With hybrid DFT (HSE06), we obtain for a (100) slab of Ti3ZrN4 (I4/mmm) (10.8 Å slab) a work function of 2.40 eV. With HSEsol, we obtain for a (11-20) slab of GaCuMn (P-6m2) (4.1 Å slab) a work function of 4.45 eV. With hybrid DFT (HSE06), we obtain for a thin film exposing the (110) face of BiAu2Sr2 (thickness ≈ 14 Å, indices referred to the ordered cell, La substituted for the outermost Sr) (remark: doubtful) a work function of 2.80 eV. With DFT (PBEsol), we obtain for a (0001) slab of AlPd2Sc4 (R-3m) (14.7 Å slab) a work function of 2.75 eV. Calculations on a (100) slab of Os2YSi2 (I4/mmm) (4.1 Å slab) with DFT (PBEsol) yield a work function of 4.52 eV. With DFT (r2SCAN), we obtain for a thin film exposing the (100) face of Ni4Pd4Rh (thickness ≈ 8 Å, indices referred to the ordered cell, Pt substituted for the outermost Ni) (remark: doubtful) a work function of 5.04 eV. With r2SCAN+rVV10, we obtain for the (001) surface of MgTi4N5 (Immm) (7.5 Å film) a work function of 3.21 eV. Calculations on the (11-20) surface of Sc2SiSe (R-3m) (11.3 Å film) with DFT (LDA) yield a work function of 4.14 eV.